[DFT (LDA)] AlGa2As2Sb [P3m1, #156], (11-20) surface plane, 10.3 Å thick: E_vac − E_VBM = 5.08 eV